DFT results

PBEsol run on Al2Hf6CN (C2/m) finished: lattice parameter a = 11.32 angstrom, cell length b = 3.307 angstrom, cell length c = 8.898 angstrom, D_calc = 11.47 g cm⁻³, average nearest-neighbour interatomic distance = 2.364 angstrom, cell angle beta (conventional cell) = 90.17 degrees
r²SCAN+D3(BJ) run on MoW2NbS8 (P-6m2), Sb_S (site 4 of 4), 12.5% Sb finished: lattice parameter a = 3.181 angstrom, cell length c = 25.76 angstrom, average bond length at the dopant site (3 nearest neighbors) = 2.990 angstrom, lattice volume change on a per-atom basis = 3.137 %